Crystal, System, Functional, Remark, Result
Co(CO)3 adsorbed on the Co/Si-terminated CoSi(100) surface, -, rev-vdW-DF2, "some starts fell apart, so it may be short-lived", net Bader charge on the adsorbate -0.68 e; work function change on adsorption (one adsorbate per 1.17 nm²) 0.62 eV; highest harmonic wavenumber of the adsorbate 2007 cm-1
Br2 adsorbed on Ru(0001) precovered with 1 ML H in fcc hollows, "undissociated, 0.99 molecules/nm²", r²SCAN+rVV10, "at best metastable, as a reacted form is lower in r2SCAN+rVV10", net Bader charge on the adsorbate -0.15 e; work function change on adsorption 0.59 eV
N2H4 adsorbed on bare TiN(100), "coverage 0.86 per nm², intact", r²SCAN+rVV10, the program warned about an electronic state, net Bader charge on the adsorbate 0.01 e; work function change on adsorption -0.84 eV
SiH4 adsorbed on diamond(100)-(2×1) with one H on each dimer atom, "undissociated, 0.99 molecules/nm²", r²SCAN+rVV10, -, net Bader charge on the adsorbate 0.00 e; vacuum level shift on adsorption 0.02 eV
CH3C(O)2CHC(CH3)O on Rh(111), -, rev-vdW-DF2, -, net Bader charge on the adsorbate -1.06 e; work function change on adsorption (one adsorbate per 1.01 nm²) -0.52 eV; highest harmonic wavenumber of the adsorbate 3038 cm-1
"SiH3(NMe2) adsorbed on bare α-quartz SiO2(0001), closed by siloxane bridges", "coverage 0.70 per nm², intact", r²SCAN+rVV10, -, net Bader charge on the adsorbate 0.03 e; vacuum level shift on adsorption -0.08 eV
Mo(CO)6 on clean Cu(111), "undissociated, 1.14 molecules/nm²", r²SCAN+rVV10, "at best metastable, as a reacted form is lower in r2SCAN+rVV10", net Bader charge on the adsorbate -0.08 e; work function change on adsorption -0.32 eV
Ni(acac) adsorbed on Al/Ni-terminated NiAl(110), acac: acetylacetonate, rev-vdW-DF2, -, net Bader charge on the adsorbate -0.88 e; work function change on adsorption (one adsorbate per 0.94 nm²) -1.18 eV; highest harmonic wavenumber of the adsorbate 3109 cm-1